First-principles data

amorphous indium gallium zinc oxide with an atomic ratio of In:Ga:Zn = 3:2:1, O atom (bonded to 2 In, 1 Ga and 1 Zn; to 1 In, 1 Ga and 1 Zn without the defect; 3.93 Å from the defect) at an O vacancy holding one H (charge -1; as H on metal; the missing O was bonded to 2 In and 2 Ga; nearest metals In at 2.0 Å, In at 2.3 Å, Ga at 2.3 Å, Ga at 2.3 Å and In at 2.9 Å) by r2SCAN (remark: such values missed their lab check; a learned potential made the glass; it may ionize in a larger cell; metals trap two of the electrons, and in HSE06 such forms are almost never as stable as charge +1; the sign means little, as η is near 1) => ¹⁷O C_Q -2.22 MHz, quadrupolar asymmetry 0.97
3C-SiC (space group F-43m), interstitial C, 3C polytype, charge +1, spin 1/2, about D2 symmetry, nucleus: Si with 4 C at 1.88 to 1.90 Å, 3.49 Å from the atom with the most spin, mean of 4 alike by r2SCAN on HSE06 geometries (remark: the isotropic part lacks core polarization) => ²⁹Si isotropic hf coupling (A_xx + A_yy + A_zz)/3 -2.44 MHz, A_dip(²⁹Si) (A∥ = A_iso + 2A_dip) -0.37 MHz